Simulation summary

With HSE06-D3(BJ)//r²SCAN+rVV10, we obtain for the reaction O-H* + Zr(OMe)4 → O-Zr(OMe)3* + MeOH (first ligand exchange) on hydroxylated monoclinic ZrO2(-111), with 4.5 bridging OH per nm² (1.33 nm² cell) a slab LUMO energy relative to vacuum after the reaction step (any gaseous product removed) of -1.29 eV. With harmonic transition-state theory on rev-vdW-DF2, we obtain for the reaction Co(CH2CHCH2)(CO)3* → Co(CH2CHCH2)(CO)2* + CO* on Co(0001) (remark: this method missed its lab check on barriers; it probably has a faster way to split; the saddle is mainly another motion than the bond's breaking) a log10 of the reverse rate constant in s⁻¹ at 300 °C, per site at unit coverages of 5.8 and a reactive sticking coefficient at 300 °C (log10) of 0.0. With r²SCAN+rVV10, we obtain for wurtzite AlN with Be on 4.17% of the cation sites and Ge on 4.17% of the cation sites (stress-free, one quasi-random Al44Be2Ge2N48 cell, uniform polarization reversal through the layered hexagonal structure) (remark: this method missed its lab check; real films switch at far lower fields) an ideal coercive field from the steepest point of the switching energy profile, forward of 32.0 MV/cm and an intrinsic coercive field from the maximum slope of the switching path, backward of 32.4 MV/cm. With RPBE on r²SCAN geometries, we obtain for the recoil ejection of O from the surface of bare a-Al2O3 (O knocked outward at 0° to the surface normal, starting 0.71 Å below the highest atom, 3 O-Al bonds to the substrate, 1.11 nm² supercell at 0 K) (remark: not checked against measurements; a learned potential made the glass) an energy cost of removing a neutral oxygen atom with all atomic positions fixed of 8.35 eV.